Within r2SCAN+rVV10, the reaction OH* + Si(OH)(OtBu)3 → C12H27O4Si* + H2O (Si(OH)(OtBu)3 = tris(tert-butoxy)(hydroxy)silane) on non-crystalline SiO2 with 4.1 surface OH groups per square nanometer (1.45 nm² surface unit cell) (remark: one patch of a glass that a learned potential made; the slab has a lower form) is found to have a product-state length of the newly formed Si–O bond of 1.61 Å.
Within r2SCAN+rVV10, the reaction NH2* + HCOOH → O2CH* + NH3 on amorphous Si3N4 with 4.3×10¹⁴ cm⁻² NH2 and 4.3×10¹⁴ cm⁻² NH (1.16 nm² surface unit cell) (remark: its edge-sharing tetrahedra may be unusually reactive; one patch of a glass that a learned potential made; the slab has a lower form) is found to have a product-state length of the newly formed Si–O bond of 1.69 Å.
Within r2SCAN+rVV10, the etch step (*Si)2(*SiH)Si(NH2) + H2O(g) → (*Si)2(*SiH)Si(OH) + NH3(g) (H2O replacing NH2) on slab of Si(100)-(2×1) with one NH2 and one H bonded to every dimer, NH2 lining one side of the row and H the other (1.18 nm² supercell) is found to have a product Si-O bond length (new bond) of 1.66 Å.
Within r2SCAN+rVV10, the reaction SiMe2(NMe2)2 → SiMe2(NMe2)* + NMe2* (dissociative adsorption) on bare Al2O3(0001) (α phase) (surface cell area 1.37 nm²) is found to have a bond distance of the new Si-O bond in the product state of 1.69 Å and a bond distance of the new N-Al bond in the product state of 1.81 Å.
The etch step (*Ge)2Si(OH)2 + H2O(g) → (*Ge)Si(OH)3 + *GeH (H2O breaking the Si-Ge back bond; once the site has reacted with 1 H2O) on Si0.5Ge0.5(100)-(2×1):H (one H per dimer atom) (Si center, neighbors before reaction O (1.64 Å), O (1.65 Å), Ge (2.38 Å) and Ge (2.39 Å), scission of the 2.38 Å bond, 1.22 nm² cell) was studied in r2SCAN+rVV10 (remark: one random arrangement of the alloy), where its product Si-O bond length (new bond) equals 1.64 Å and its product Ge-H bond length (new bond) equals 1.54 Å.
The reaction O-H* + SiMe3(NMe2) → O-SiMe3* + HNMe2 (SiMe3(NMe2) = (dimethylamino)trimethylsilane) on TiN(111) with a full monolayer of O at the next-layer N lattice sites and 1/3 ML H bonded to O (0.93 nm² surface unit cell) was studied in r2SCAN+rVV10, where its product-state length of the newly formed Si–O bond equals 1.70 Å.
Within r2SCAN+rVV10, the reaction O-H* + Si(nPr)(OMe)3 → O-Si(nPr)(OMe)2* + MeOH (Si(nPr)(OMe)3 = trimethoxy(propyl)silane) on non-crystalline TiO2 with 4.1 surface OH groups per square nanometer (1.46 nm² surface unit cell) (remark: one patch of a glass that a learned potential made) is found to have a product-state length of the newly formed Si–O bond of 1.67 Å.
Within r2SCAN+rVV10, the reaction O-SiH2(NEt2)* + H2O → O-SiH2(OH)* + HNEt2 (co-reactant's ligand exchange; following O-H* + SiH2(NEt2)2 → O-SiH2(NEt2)* + HNEt2; the grafted Si is bonded to one O of the surface) on non-crystalline InGaZnO4 with 6.9 surface OH per nm² (surface cell area 1.16 nm²) (remark: one patch of a glass that a learned potential made) is found to have a bond distance of the new Si-O bond in the product state of 1.67 Å and a bond distance of the new H-O bond in the product state of 0.97 Å.
The reaction O-H* + SiMe3(NMe2) → O-SiMe3* + HNMe2 (first ligand exchange) on hydroxylated m-ZrO2(001) with 7.5 bridging OH groups per nm² (surface cell area 1.07 nm²) was studied in r2SCAN+rVV10, where its bond distance of the new Si-O bond in the product state equals 1.66 Å.